Relaxed structures from a DFT study of Mo on Si's site at the Si core of the Frank partial of vacancy type in SiC (P63mc)

They can include metastable forms and reference structures, such as a clean host or a free molecule. Learned potentials proposed many of the starting structures, and made any amorphous part.

The defect in the perfect supercell (C384MoSi383, charge +2), relaxed in r2SCAN:
768
Lattice="15.992 -20.1532 0 15.992 20.1532 0 0 0 12.3107" pbc="T T T"
C 15.992 -18.25 -0.001
Si 17.822 -17.617 0
C 17.77 -15.741 0
Si 15.992 -15.109 0
C 10.661 -13.227 0
C 15.992 -13.231 0
C 21.323 -13.227 0
Si 14.214 -12.593 0
Si 19.549 -12.593 0
C 8.885 -10.702 0
C 14.216 -10.703 0
C 19.546 -10.702 0
Si 10.661 -10.077 0
Si 15.992 -10.075 0
Si 21.323 -10.076 0
C 10.662 -8.19 0
C 15.992 -8.19 0
C 21.322 -8.189 0
Si 7.111 -7.56 0
Si 12.44 -7.558 0
Si 17.769 -7.557 0
Si 23.098 -7.559 0
C 7.11 -5.664 0
C 12.44 -5.664 0
C 17.769 -5.664 0
C 23.098 -5.664 0
Si 5.338 -5.045 0
Si 10.665 -5.04 0
Si 15.992 -5.039 0
Si 21.319 -5.04 0
Si 26.646 -5.045 0
C 5.335 -3.152 0
C 10.664 -3.151 0
C 15.992 -3.151 0
C 21.321 -3.151 0
C 26.65 -3.151 0
Si 3.568 -2.529 0
Si 8.891 -2.521 0
Si 14.216 -2.52 0
Si 19.543 -2.52 0
Si 24.867 -2.522 0
C 3.564 -0.628 0
C 8.888 -0.625 0
C 14.216 -0.625 0
C 19.544 -0.625 0
C 24.871 -0.626 0
C 30.119 -0.647 0
Si 5.357 0.002 0
Si 10.668 -0.001 0
Si 15.992 -0.001 0
Si 21.317 -0.001 0
Si 26.635 0.002 0
C 5.336 1.888 0
C 10.664 1.888 0
C 15.992 1.888 0
C 21.321 1.888 0
C 26.65 1.887 0
Si 7.12 2.522 0
Si 12.442 2.519 0
Si 17.768 2.519 0
Si 23.093 2.52 0
Si 28.414 2.527 0
C 7.11 4.414 0
C 12.439 4.414 0
C 17.769 4.414 0
C 23.099 4.414 0
C 28.428 4.413 0
Si 5.338 5.043 0
Si 10.664 5.038 0
Si 15.992 5.037 0
Si 21.319 5.038 0
Si 26.645 5.041 0
C 10.662 6.926 0
C 15.992 6.926 0
C 21.322 6.926 0
Si 8.886 7.558 0
Si 14.215 7.555 0
Si 19.545 7.556 0
Si 24.874 7.558 0
C 8.884 9.452 0
C 14.215 9.452 0
C 19.546 9.452 0
Si 10.661 10.073 0
Si 15.992 10.07 0
Si 21.323 10.073 0
C 10.66 11.964 0
C 15.992 11.965 0
C 21.324 11.964 0
Si 12.435 12.588 0
Si 17.77 12.587 0
C 12.436 14.489 0
C 17.77 14.492 0
Si 15.992 15.093 0
C 15.992 17.021 0
Si 14.186 17.577 0
Mo 15.993 20.093 0
C 15.103 -15.741 1.539
Si 13.317 -15.109 1.539
Si 18.665 -15.109 1.545
C 13.327 -13.228 1.539
C 18.657 -13.228 1.538
Si 11.546 -12.593 1.539
Si 16.882 -12.593 1.539
C 11.55 -10.702 1.539
C 16.88 -10.703 1.538
C 22.211 -10.701 1.539
Si 7.996 -10.078 1.539
Si 13.326 -10.076 1.539
Si 18.658 -10.076 1.539
C 7.997 -8.189 1.539
C 13.327 -8.19 1.539
C 18.657 -8.19 1.539
C 23.987 -8.189 1.539
Si 9.775 -7.559 1.539
Si 15.104 -7.557 1.539
Si 20.433 -7.558 1.539
Si 25.762 -7.561 1.539
C 9.775 -5.664 1.539
C 15.104 -5.664 1.539
C 20.433 -5.664 1.539
C 25.763 -5.664 1.539
Si 8.001 -5.042 1.539
Si 13.328 -5.039 1.539
Si 18.656 -5.039 1.539
Si 23.983 -5.042 1.539
C 2.675 -3.154 1.54
C 7.999 -3.152 1.539
C 13.328 -3.151 1.539
C 18.657 -3.151 1.539
C 23.985 -3.151 1.539
C 29.312 -3.154 1.545
Si 6.229 -2.523 1.54
Si 11.553 -2.52 1.539
Si 16.88 -2.519 1.539
Si 22.205 -2.52 1.539
Si 27.526 -2.527 1.542
C 6.225 -0.626 1.54
C 11.552 -0.625 1.539
C 16.88 -0.625 1.539
C 22.208 -0.625 1.539
C 27.526 -0.628 1.542
Si 8.008 0 1.539
Si 13.33 -0.001 1.539
Si 18.655 -0.001 1.539
Si 23.979 0 1.539
C 2.674 1.888 1.543
C 8 1.888 1.539
C 13.328 1.888 1.539
C 18.657 1.888 1.539
C 23.985 1.887 1.539
C 29.311 1.889 1.542
Si 4.465 2.528 1.542
Si 9.78 2.52 1.539
Si 15.105 2.519 1.539
Si 20.431 2.519 1.539
Si 25.755 2.522 1.54
C 4.445 4.415 1.539
C 9.774 4.414 1.539
C 15.104 4.414 1.539
C 20.434 4.414 1.539
C 25.763 4.414 1.539
Si 8.001 5.04 1.539
Si 13.328 5.037 1.539
Si 18.656 5.037 1.539
Si 23.983 5.039 1.539
C 7.997 6.926 1.539
C 13.327 6.926 1.539
C 18.657 6.926 1.539
C 23.988 6.926 1.539
Si 6.222 7.559 1.539
Si 11.551 7.556 1.539
Si 16.88 7.555 1.539
Si 22.209 7.557 1.539
C 11.55 9.452 1.539
C 16.881 9.452 1.539
C 22.212 9.452 1.539
Si 7.996 10.075 1.539
Si 13.326 10.072 1.539
Si 18.658 10.071 1.539
C 13.326 11.965 1.539
C 18.658 11.965 1.539
Si 15.102 12.586 1.539
Si 20.438 12.589 1.539
C 15.102 14.491 1.539
C 20.438 14.489 1.539
Si 13.32 15.097 1.541
Si 18.665 15.097 1.541
Si 15.077 -17.616 1.581
C 0.934 -0.648 1.616
Si 2.733 0.014 1.551
Si 29.272 0.015 1.587
Si 16.896 17.576 1.562
C 15.993 -18.265 3.084
Si 17.777 -17.626 3.087
C 17.77 -15.741 3.078
Si 15.996 -15.108 3.084
C 10.661 -13.227 3.078
C 15.992 -13.228 3.077
C 21.323 -13.227 3.078
Si 14.214 -12.592 3.079
Si 19.549 -12.593 3.079
C 8.885 -10.701 3.078
C 14.215 -10.702 3.077
C 19.545 -10.702 3.077
Si 10.661 -10.076 3.078
Si 15.992 -10.075 3.078
Si 21.323 -10.077 3.078
C 10.662 -8.189 3.078
C 15.992 -8.19 3.077
C 21.322 -8.189 3.078
Si 7.11 -7.56 3.078
Si 12.44 -7.558 3.078
Si 17.769 -7.557 3.078
Si 23.098 -7.559 3.078
C 7.11 -5.664 3.078
C 12.44 -5.664 3.078
C 17.769 -5.664 3.078
C 23.098 -5.664 3.078
Si 5.337 -5.045 3.079
Si 10.665 -5.04 3.078
Si 15.992 -5.039 3.078
Si 21.319 -5.04 3.078
Si 26.647 -5.045 3.079
C 5.336 -3.152 3.078
C 10.664 -3.151 3.078
C 15.992 -3.151 3.078
C 21.321 -3.151 3.078
C 26.65 -3.152 3.079
Si 3.568 -2.527 3.085
Si 8.891 -2.521 3.078
Si 14.216 -2.52 3.078
Si 19.543 -2.52 3.078
Si 24.867 -2.522 3.079
C 3.567 -0.628 3.087
C 8.888 -0.626 3.078
C 14.216 -0.625 3.078
C 19.544 -0.625 3.078
C 24.87 -0.626 3.078
C 30.203 -0.628 3.083
Si 5.353 0.002 3.082
Si 10.668 -0.001 3.078
Si 15.992 -0.001 3.078
Si 21.317 -0.001 3.078
Si 26.634 0.002 3.088
Si 31.963 0.014 3.135
C 5.336 1.887 3.08
C 10.664 1.888 3.078
C 15.992 1.888 3.078
C 21.321 1.888 3.078
C 26.648 1.888 3.079
Si 7.119 2.522 3.079
Si 12.442 2.519 3.078
Si 17.768 2.519 3.078
Si 23.093 2.52 3.078
Si 28.413 2.529 3.089
C 7.11 4.414 3.078
C 12.439 4.414 3.078
C 17.769 4.414 3.078
C 23.098 4.414 3.078
C 28.428 4.415 3.079
Si 5.337 5.042 3.08
Si 10.664 5.038 3.078
Si 15.992 5.037 3.078
Si 21.319 5.038 3.078
Si 26.646 5.042 3.078
C 10.662 6.926 3.078
C 15.992 6.926 3.078
C 21.322 6.926 3.078
Si 8.886 7.558 3.078
Si 14.215 7.555 3.078
Si 19.545 7.556 3.078
Si 24.874 7.559 3.078
C 8.884 9.452 3.078
C 14.215 9.452 3.078
C 19.546 9.452 3.078
Si 10.661 10.073 3.078
Si 15.992 10.071 3.078
Si 21.323 10.073 3.078
C 10.66 11.964 3.078
C 15.992 11.965 3.078
C 21.324 11.964 3.078
Si 12.435 12.589 3.079
Si 17.77 12.588 3.079
C 12.436 14.489 3.079
C 17.77 14.489 3.078
Si 15.992 15.097 3.083
C 15.989 16.999 3.085
Si 14.209 17.624 3.085
Si 15.095 -17.623 4.628
C 15.102 -15.738 4.617
Si 13.322 -15.108 4.618
Si 18.663 -15.11 4.619
C 13.326 -13.226 4.617
C 18.658 -13.228 4.616
Si 11.547 -12.593 4.617
Si 16.882 -12.592 4.617
C 11.55 -10.701 4.616
C 16.88 -10.702 4.616
C 22.211 -10.702 4.616
Si 7.996 -10.078 4.617
Si 13.326 -10.075 4.617
Si 18.657 -10.076 4.616
C 7.997 -8.189 4.617
C 13.327 -8.189 4.616
C 18.657 -8.19 4.616
C 23.987 -8.189 4.616
Si 9.775 -7.558 4.617
Si 15.104 -7.557 4.616
Si 20.433 -7.558 4.617
Si 25.762 -7.561 4.617
C 9.775 -5.664 4.616
C 15.104 -5.664 4.616
C 20.433 -5.664 4.616
C 25.763 -5.664 4.617
Si 8.001 -5.042 4.617
Si 13.328 -5.039 4.616
Si 18.656 -5.039 4.616
Si 23.983 -5.042 4.617
C 2.667 -3.151 4.617
C 8 -3.152 4.617
C 13.328 -3.151 4.616
C 18.657 -3.151 4.616
C 23.985 -3.152 4.617
C 29.316 -3.153 4.617
Si 6.229 -2.523 4.618
Si 11.553 -2.52 4.617
Si 16.879 -2.52 4.616
Si 22.205 -2.521 4.617
Si 27.534 -2.523 4.618
C 0.894 -0.628 4.627
C 6.225 -0.626 4.619
C 11.552 -0.625 4.617
C 16.88 -0.625 4.616
C 22.208 -0.626 4.617
C 27.537 -0.626 4.617
Si 2.676 0.003 4.624
Si 8.007 -0.001 4.617
Si 13.33 -0.001 4.616
Si 18.655 -0.001 4.616
Si 23.978 0 4.618
Si 29.303 0.002 4.629
C 2.668 1.887 4.617
C 7.999 1.887 4.617
C 13.328 1.888 4.617
C 18.656 1.888 4.616
C 23.984 1.888 4.617
C 29.316 1.888 4.618
Si 4.451 2.523 4.619
Si 9.779 2.52 4.617
Si 15.105 2.519 4.617
Si 20.431 2.519 4.616
Si 25.754 2.523 4.619
C 4.444 4.413 4.617
C 9.774 4.414 4.617
C 15.104 4.414 4.616
C 20.433 4.414 4.616
C 25.763 4.414 4.617
Si 8.001 5.039 4.617
Si 13.328 5.037 4.617
Si 18.656 5.037 4.616
Si 23.983 5.039 4.617
C 7.997 6.926 4.617
C 13.327 6.926 4.616
C 18.657 6.926 4.616
C 23.988 6.926 4.616
Si 6.222 7.559 4.617
Si 11.551 7.556 4.617
Si 16.88 7.555 4.616
Si 22.209 7.557 4.617
C 11.549 9.452 4.616
C 16.881 9.452 4.616
C 22.212 9.452 4.617
Si 7.996 10.075 4.617
Si 13.326 10.072 4.617
Si 18.658 10.072 4.617
C 13.326 11.964 4.617
C 18.658 11.964 4.617
Si 15.102 12.588 4.617
Si 20.437 12.591 4.617
C 15.102 14.488 4.618
C 20.436 14.489 4.617
Si 13.323 15.106 4.618
Si 18.662 15.106 4.618
Si 16.886 17.625 4.624
C 15.993 -18.265 6.155
Si 17.773 -17.628 6.155
C 17.769 -15.74 6.155
Si 15.994 -15.108 6.155
C 10.661 -13.226 6.155
C 15.992 -13.227 6.155
C 21.323 -13.227 6.155
Si 14.214 -12.591 6.155
Si 19.548 -12.593 6.155
C 8.885 -10.701 6.155
C 14.215 -10.701 6.155
C 19.545 -10.702 6.155
Si 10.661 -10.076 6.155
Si 15.992 -10.075 6.155
Si 21.323 -10.076 6.155
C 10.662 -8.189 6.155
C 15.992 -8.19 6.155
C 21.322 -8.189 6.155
Si 7.11 -7.56 6.155
Si 12.44 -7.557 6.155
Si 17.769 -7.557 6.155
Si 23.098 -7.559 6.155
C 7.109 -5.664 6.155
C 12.44 -5.664 6.155
C 17.769 -5.664 6.155
C 23.098 -5.664 6.155
Si 5.336 -5.044 6.155
Si 10.665 -5.04 6.155
Si 15.992 -5.039 6.155
Si 21.319 -5.04 6.155
Si 26.648 -5.044 6.155
C 5.334 -3.152 6.155
C 10.664 -3.151 6.155
C 15.992 -3.151 6.155
C 21.321 -3.151 6.155
C 26.651 -3.152 6.155
Si 3.563 -2.524 6.155
Si 8.891 -2.521 6.155
Si 14.216 -2.52 6.155
Si 19.543 -2.52 6.155
Si 24.869 -2.521 6.155
C 3.559 -0.627 6.155
C 8.889 -0.626 6.155
C 14.216 -0.625 6.155
C 19.544 -0.625 6.155
C 24.872 -0.626 6.155
C 30.206 -0.626 6.155
Si 5.341 0 6.155
Si 10.668 -0.001 6.155
Si 15.992 -0.001 6.155
Si 21.317 -0.001 6.155
Si 26.641 0 6.155
Si 31.977 0.004 6.155
C 5.333 1.887 6.155
C 10.664 1.887 6.155
C 15.992 1.888 6.155
C 21.32 1.888 6.155
C 26.649 1.888 6.155
Si 7.115 2.521 6.155
Si 12.442 2.519 6.155
Si 17.768 2.519 6.155
Si 23.093 2.52 6.155
Si 28.419 2.525 6.155
C 7.109 4.413 6.155
C 12.439 4.414 6.155
C 17.769 4.414 6.155
C 23.098 4.414 6.155
C 28.428 4.415 6.155
Si 5.336 5.041 6.155
Si 10.664 5.038 6.155
Si 15.992 5.037 6.155
Si 21.319 5.038 6.155
Si 26.648 5.042 6.155
C 10.662 6.926 6.155
C 15.992 6.926 6.155
C 21.322 6.926 6.155
Si 8.886 7.558 6.155
Si 14.215 7.555 6.155
Si 19.545 7.556 6.155
Si 24.874 7.559 6.155
C 8.884 9.452 6.155
C 14.215 9.452 6.155
C 19.546 9.452 6.155
Si 10.661 10.073 6.155
Si 15.992 10.071 6.155
Si 21.323 10.073 6.155
C 10.66 11.964 6.155
C 15.992 11.964 6.155
C 21.324 11.964 6.155
Si 12.435 12.59 6.155
Si 17.77 12.59 6.155
C 12.436 14.489 6.155
C 17.769 14.489 6.155
Si 15.993 15.105 6.155
C 15.991 17 6.155
Si 14.212 17.628 6.155
Si 15.095 -17.623 7.682
C 15.102 -15.738 7.693
Si 13.322 -15.108 7.692
Si 18.663 -15.11 7.691
C 13.326 -13.226 7.694
C 18.658 -13.228 7.694
Si 11.547 -12.593 7.694
Si 16.882 -12.592 7.693
C 11.55 -10.701 7.694
C 16.88 -10.702 7.694
C 22.211 -10.701 7.694
Si 7.996 -10.078 7.694
Si 13.326 -10.075 7.694
Si 18.657 -10.076 7.694
C 7.997 -8.189 7.694
C 13.327 -8.189 7.694
C 18.657 -8.19 7.694
C 23.987 -8.189 7.694
Si 9.775 -7.559 7.694
Si 15.104 -7.557 7.694
Si 20.433 -7.558 7.694
Si 25.762 -7.561 7.694
C 9.775 -5.664 7.694
C 15.104 -5.664 7.694
C 20.433 -5.664 7.694
C 25.763 -5.664 7.694
Si 8.001 -5.042 7.694
Si 13.328 -5.039 7.694
Si 18.656 -5.039 7.694
Si 23.983 -5.042 7.694
C 2.667 -3.151 7.693
C 8 -3.152 7.694
C 13.328 -3.151 7.694
C 18.657 -3.151 7.694
C 23.985 -3.152 7.693
C 29.316 -3.152 7.693
Si 6.229 -2.523 7.692
Si 11.554 -2.52 7.694
Si 16.88 -2.519 7.694
Si 22.205 -2.521 7.694
Si 27.534 -2.523 7.692
C 0.894 -0.628 7.684
C 6.225 -0.626 7.692
C 11.552 -0.625 7.694
C 16.88 -0.625 7.694
C 22.207 -0.626 7.694
C 27.537 -0.626 7.693
Si 2.676 0.003 7.687
Si 8.007 -0.001 7.693
Si 13.33 -0.001 7.694
Si 18.655 -0.001 7.694
Si 23.978 0 7.692
Si 29.303 0.002 7.682
C 2.668 1.887 7.693
C 7.999 1.887 7.693
C 13.328 1.888 7.694
C 18.656 1.888 7.694
C 23.984 1.888 7.694
C 29.316 1.888 7.692
Si 4.451 2.523 7.692
Si 9.779 2.52 7.694
Si 15.105 2.519 7.694
Si 20.431 2.519 7.694
Si 25.754 2.523 7.692
C 4.444 4.413 7.694
C 9.774 4.414 7.694
C 15.104 4.414 7.694
C 20.433 4.414 7.694
C 25.763 4.414 7.694
Si 8.001 5.039 7.693
Si 13.328 5.037 7.694
Si 18.656 5.037 7.694
Si 23.983 5.039 7.694
C 7.997 6.926 7.694
C 13.327 6.926 7.694
C 18.657 6.926 7.694
C 23.987 6.926 7.694
Si 6.222 7.559 7.694
Si 11.551 7.556 7.694
Si 16.88 7.555 7.694
Si 22.209 7.557 7.694
C 11.549 9.452 7.694
C 16.881 9.452 7.694
C 22.212 9.452 7.694
Si 7.996 10.075 7.694
Si 13.326 10.072 7.694
Si 18.658 10.072 7.694
C 13.326 11.964 7.694
C 18.658 11.964 7.694
Si 15.102 12.588 7.693
Si 20.437 12.591 7.694
C 15.102 14.489 7.693
C 20.436 14.489 7.694
Si 13.323 15.106 7.692
Si 18.662 15.106 7.692
Si 16.886 17.625 7.686
C 15.993 -18.264 9.226
Si 17.777 -17.626 9.224
C 17.77 -15.741 9.232
Si 15.996 -15.108 9.227
C 10.661 -13.227 9.233
C 15.992 -13.228 9.234
C 21.323 -13.227 9.233
Si 14.214 -12.592 9.232
Si 19.549 -12.593 9.232
C 8.885 -10.701 9.233
C 14.215 -10.702 9.233
C 19.545 -10.702 9.233
Si 10.661 -10.076 9.233
Si 15.992 -10.075 9.233
Si 21.323 -10.077 9.233
C 10.662 -8.189 9.233
C 15.992 -8.19 9.233
C 21.322 -8.189 9.233
Si 7.11 -7.56 9.233
Si 12.44 -7.557 9.233
Si 17.769 -7.557 9.233
Si 23.098 -7.559 9.233
C 7.11 -5.664 9.233
C 12.44 -5.664 9.233
C 17.769 -5.664 9.233
C 23.098 -5.664 9.233
Si 5.337 -5.045 9.231
Si 10.665 -5.04 9.233
Si 15.992 -5.039 9.233
Si 21.32 -5.04 9.233
Si 26.647 -5.045 9.232
C 5.336 -3.152 9.232
C 10.664 -3.151 9.233
C 15.992 -3.151 9.233
C 21.321 -3.151 9.233
C 26.65 -3.152 9.231
Si 3.567 -2.527 9.225
Si 8.891 -2.521 9.232
Si 14.216 -2.52 9.233
Si 19.543 -2.52 9.233
Si 24.867 -2.522 9.232
C 3.567 -0.628 9.223
C 8.888 -0.626 9.232
C 14.216 -0.625 9.233
C 19.544 -0.625 9.233
C 24.87 -0.626 9.232
C 30.203 -0.628 9.227
Si 5.353 0.002 9.228
Si 10.668 -0.001 9.233
Si 15.992 -0.001 9.233
Si 21.317 -0.001 9.233
Si 26.634 0.002 9.223
Si 31.962 0.015 9.175
C 5.336 1.888 9.231
C 10.664 1.888 9.233
C 15.992 1.888 9.233
C 21.321 1.888 9.233
C 26.648 1.888 9.231
Si 7.119 2.522 9.232
Si 12.442 2.519 9.233
Si 17.768 2.519 9.233
Si 23.093 2.52 9.232
Si 28.413 2.529 9.221
C 7.11 4.414 9.233
C 12.439 4.414 9.233
C 17.769 4.414 9.233
C 23.098 4.414 9.233
C 28.428 4.415 9.232
Si 5.337 5.042 9.23
Si 10.664 5.038 9.233
Si 15.992 5.037 9.233
Si 21.319 5.038 9.233
Si 26.646 5.042 9.232
C 10.662 6.926 9.233
C 15.992 6.926 9.233
C 21.322 6.926 9.233
Si 8.886 7.558 9.233
Si 14.215 7.555 9.233
Si 19.545 7.556 9.233
Si 24.874 7.559 9.233
C 8.884 9.452 9.233
C 14.215 9.452 9.233
C 19.546 9.452 9.233
Si 10.661 10.073 9.233
Si 15.992 10.071 9.233
Si 21.323 10.073 9.233
C 10.66 11.964 9.233
C 15.992 11.965 9.233
C 21.324 11.964 9.233
Si 12.435 12.589 9.232
Si 17.77 12.588 9.232
C 12.436 14.489 9.231
C 17.77 14.489 9.232
Si 15.992 15.097 9.228
C 15.989 16.999 9.226
Si 14.209 17.624 9.226
Si 15.076 -17.616 10.729
C 0.934 -0.648 10.695
Si 29.272 0.015 10.723
Si 16.896 17.576 10.749
C 15.103 -15.741 10.771
Si 13.317 -15.109 10.771
Si 18.665 -15.109 10.766
C 13.327 -13.228 10.772
C 18.657 -13.228 10.772
Si 11.546 -12.593 10.771
Si 16.881 -12.593 10.771
C 11.55 -10.702 10.772
C 16.88 -10.703 10.772
C 22.211 -10.701 10.772
Si 7.997 -10.078 10.772
Si 13.326 -10.076 10.772
Si 18.658 -10.076 10.772
C 7.997 -8.189 10.772
C 13.327 -8.19 10.772
C 18.657 -8.19 10.772
C 23.987 -8.189 10.772
Si 9.775 -7.559 10.772
Si 15.104 -7.557 10.772
Si 20.433 -7.558 10.772
Si 25.762 -7.561 10.772
C 9.775 -5.664 10.772
C 15.104 -5.664 10.772
C 20.433 -5.664 10.772
C 25.763 -5.664 10.772
Si 8.001 -5.042 10.771
Si 13.328 -5.039 10.772
Si 18.656 -5.039 10.772
Si 23.983 -5.042 10.772
C 2.675 -3.154 10.77
C 7.999 -3.152 10.772
C 13.328 -3.151 10.772
C 18.657 -3.151 10.772
C 23.986 -3.151 10.771
C 29.312 -3.154 10.766
Si 6.229 -2.523 10.77
Si 11.553 -2.52 10.772
Si 16.88 -2.519 10.772
Si 22.205 -2.52 10.772
Si 27.526 -2.527 10.769
C 6.225 -0.626 10.77
C 11.552 -0.625 10.772
C 16.88 -0.625 10.772
C 22.208 -0.625 10.772
C 27.526 -0.628 10.768
Si 2.734 0.015 10.76
Si 8.008 0 10.771
Si 13.33 -0.001 10.772
Si 18.655 -0.001 10.772
Si 23.979 0 10.771
C 2.674 1.889 10.767
C 8 1.888 10.771
C 13.328 1.888 10.772
C 18.657 1.888 10.772
C 23.985 1.887 10.772
C 29.311 1.889 10.768
Si 4.465 2.528 10.769
Si 9.78 2.52 10.772
Si 15.105 2.519 10.772
Si 20.431 2.519 10.772
Si 25.755 2.522 10.77
C 4.445 4.415 10.771
C 9.774 4.414 10.772
C 15.104 4.414 10.772
C 20.434 4.414 10.772
C 25.763 4.414 10.771
Si 8.001 5.04 10.771
Si 13.328 5.037 10.772
Si 18.656 5.037 10.772
Si 23.983 5.039 10.771
C 7.997 6.926 10.772
C 13.327 6.926 10.772
C 18.657 6.926 10.772
C 23.988 6.926 10.772
Si 6.222 7.559 10.771
Si 11.551 7.556 10.772
Si 16.88 7.555 10.772
Si 22.209 7.557 10.772
C 11.55 9.452 10.772
C 16.881 9.452 10.772
C 22.212 9.452 10.772
Si 7.996 10.075 10.772
Si 13.326 10.072 10.771
Si 18.658 10.072 10.772
C 13.326 11.965 10.772
C 18.658 11.965 10.772
Si 15.102 12.587 10.771
Si 20.438 12.589 10.771
C 15.103 14.492 10.771
C 20.438 14.489 10.772
Si 13.32 15.098 10.769
Si 18.665 15.097 10.769
